Within r2SCAN, Ca5Sn2 (Cccm) is found to have a σ_abs/V for a small spherical nanoparticle in water at λ = 400–700 nm of 16 μm²/μm³ and a σ_abs/V for a small spherical nanoparticle in water at λ = 700–1350 nm of 3.1 μm²/μm³.